Computed values

crystal; space group; case; method; remark; result
GaAs with 1×10¹⁵ cm⁻³ Zn; -; -; VASP (PBEsol); -; "EB 26.7 meV; square root of the mean-square radius 4.38 nm; carrier freezeout temperature (Tfo) 51.7 K"
RbSiN2H; Cmce; -; r²SCAN+rVV10; -; theoretical bandgap energy 3.09 eV
La2IrSi3; P6/mmm; -; r2SCAN; -; "volumetric mass density 7.06 g cm⁻³; formation energy ΔEcp relative to the most competing phases -48 meV/atom; cohesive energy (E_coh) 5.82 eV atom⁻¹; density of states at the Fermi level 0.33 per eV per atom"
double perovskite Ba2MgTeO6; -; -; r2SCAN; -; "hydrogenic donor ionization energy ED 34.09 meV; aB* of a hydrogen-like donor 14.6 angstrom; static relative permittivity εr screening a point charge 14.3"
Os3IrB4; P-6m2; -; r2SCAN; -; mean atomic volume 10.4 Å3/atom
ScTi2Sb; Cmcm; -; r²SCAN+rVV10; -; mean atomic volume 20.0 Å3/atom
Cu2Zn2S3; P-6m2; -; r2SCAN; -; E_form -0.55 eV atom⁻¹
ThCu2; P6/mmm; (10-11) facet; PBE; -; surface energy σ 1.18 J/m²
InHf2TaO8; C2/c; -; r2SCAN; -; "volumetric mass density 8.86 g cm⁻³; formation energy ΔEcp relative to the most competing phases 34 meV/atom; cohesive energy (E_coh) 7.00 eV atom⁻¹"
NbIr3; Pm-3m; (110) surface; r2SCAN; -; surface energy σ 3.30 J/m²
ThAg2; P6/mmm; (11-20) facet; PBE; -; work function φ 3.74 eV
BaCuP; P63/mmc; (11-22) facet; r²SCAN+rVV10; -; surface energy σ 0.91 J/m²
Ba2PdBi; Fm-3m; (311) surface; r2SCAN; perhaps lowered by a distortion; surface energy σ 0.27 J/m²
CsPt3Ag2; P6/mmm; -; PBE; -; E_form 0.07 eV atom⁻¹
LuOI; P4/nmm; -; HSE06+D3; -; theoretical bandgap energy 4.21 eV
La3CuO5; Pm; -; r2SCAN; -; E_form -3.13 eV atom⁻¹